Task: estimate the harmonic transition-state theory on RPBE//rev-vdW-DF2 result for the reaction AlH(CH3)2I* → AlH(CH3)I* + CH3* on Al/Cu-terminated θ-CuAl2(101) (remark: the surface itself rearranges; the barrier may be far too high, as the path may not begin at the reactant's lowest pose).
Answer: log10 of the reverse rate constant in s⁻¹ at 300 °C, per site at unit coverages 4.0

Q: What does harmonic transition-state theory on RPBE//rev-vdW-DF2 give for the elementary step Co(PF₃)₄* + * → Co(PF₃)₃* + PF₃* on Co(0001) (remark: a bond is so stretched that an adsorbate may be little more than its pieces; a ligand is bound by another atom than usual)?
A: The log10 of the reverse rate constant in s⁻¹ at 300 °C, per site at unit coverages is -11.7.

Task: estimate the harmonic transition-state theory on r²SCAN+rVV10//rev-vdW-DF2 result for the reaction AlH(CH3)2* → AlH(CH3)* + CH3* on Al/Ir-terminated IrAl(110) precovered with 15.6 Ir per nm² (1.02 nm² cell) (remark: the same calculation in rev-vdW-DF2 missed its lab check on clean surfaces' barriers; a bond is so stretched that an adsorbate may be little more than its pieces; an adsorbed state may be short-lived; further bonds break past the saddle).
Answer: log10 of the reverse rate constant in s⁻¹ at 300 °C, per site at unit coverages 2.7

Task: estimate the harmonic transition-state theory on optB88-vdW//rev-vdW-DF2 result for NiCl₂* + Si* → NiCl* + SiCl* on NiSi₂(111) (Si termination, precovered with 15.6 Si per nm²) (1.15 nm² cell) (remark: the same calculation in rev-vdW-DF2 missed its lab check on clean surfaces' barriers; an adsorbed state may be short-lived; the surface itself rearranges; a lower path, on which other bonds change too, may exist; the path may rise further; only an estimate, as no saddle converged).
Answer: log10 of the reverse rate constant in s⁻¹ at 300 °C, per site at unit coverages 2.1

Q: What does harmonic transition-state theory on rev-vdW-DF2 give for loss of one H from BH₂OC(CF₃)(CHC(CF₃)(O))* to form BHOC(CF₃)(CHC(CF₃)(O))* and H* on rhodium (100) (remark: this method missed its lab check on barriers)?
A: The log10 of the reverse rate constant in s⁻¹ at 300 °C, per site at unit coverages is 7.9 and the log10 of the reaction probability per incident gas molecule at 300 °C is 0.0.

Task: estimate the harmonic transition-state theory on rev-vdW-DF2 result for the reaction W(cyclo[CCHCHCHCHCH])* → W* + cyclo[CCHCHCHCHCH]* on Si-terminated tetragonal WSi2(112) precovered with 14.5 Si per nm² (1.24 nm² cell) (remark: this method missed its lab check on clean surfaces' barriers; an adsorbed state may be short-lived; the surface itself rearranges; the layer rearranges into a lower form than its reference; the search may have missed a lower arrangement of the layer).
Answer: log10 of the reverse rate constant in s⁻¹ at 300 °C, per site at unit coverages 3.5

Task: estimate the harmonic transition-state theory on rev-vdW-DF2 result for N₂O* → NO* + N* over Mo(110) carrying 1.1 PhMe/nm² (1.75 nm² cell) (remark: this method missed its lab check on clean surfaces' barriers).
Answer: log10 of the reverse rate constant in s⁻¹ at 300 °C, per site at unit coverages -9.8 and log10 γ (reaction probability per gas-phase collision with the surface, no blocking by the layer, 300 °C) 0.0

Task: estimate the harmonic transition-state theory on rev-vdW-DF2 result for the reaction AlCpCl* → AlCl* + (Cp)* on Al-terminated NiAl(100) (remark: this method missed its lab check on barriers).
Answer: log10 of the reverse rate constant in s⁻¹ at 300 °C, per site at unit coverages -2.8